Calculated properties

Within a learned potential, on a structure that it relaxed and DFT didn't, AlV₁₄N₁₅ (R3̄m) (partner: sapphire(0001), face: (0 0 1)) is found to have a work of adhesion to the (0001) sapphire surface by machine-learned force field (MLFF-optimised structure, not DFT-optimised) of 3.95 J m-2, a W_adh/(2γ_film) on α-Al₂O₃(0001) from an ML potential at its own relaxed geometry without DFT relaxation of 0.44 and an interfacial energy with sapphire(0001) (MLIP, on the MLIP-relaxed structure, no DFT relaxation) of 2.51 J m-2.